DFT results

Ta-Os-Pt-Sn compound Ta2OsPtSn2 (I-42d) by r²SCAN+rVV10 → magnetization M 0.00 μ_B/atom
KFeO4Te (P3) by r²SCAN+rVV10 → volume per atom 14.8 Å³ per atom
thallium monoselenide (TlSe) (I4/mcm) by HSE06+D3 → magnetization M 0.00 μ_B/atom
Na3Gd2Ir2O8 (P2) by r²SCAN → magnetization M 0.07 μ_B/atom
lithium tungstate (Li2WO4) (I4/mmm) by HSE06 → magnetization M 0.00 μ_B/atom
K2Au2SnS4 (potassium gold tin sulfide) (Fddd) by r²SCAN → magnetization M 0.00 μ_B/atom
Na2ZnO2 (sodium zinc oxide) (Ibam), compare: structure by PBE → volume per atom (PBE) 13.75 Å³ per atom, GGA-PBE formation energy E_form -1.342 eV/atom; vs expt.: Na2ZnO2 (phase not stated): formation enthalpy -188 kcal/mol (298 K)
RuO2 (P42/mnm), no spin by r²SCAN → ρ_calc 7.09 g/cm³, E_coh 5.18 eV/atom, total DOS at the Fermi energy 0.488 per eV per atom; vs expt.: RuO2 (P42/mnm): cohesive energy 5.02 eV per atom (heats of formation); RuO2 (tetragonal, P42/mnm): density 6.97 g/cm³ (relative density)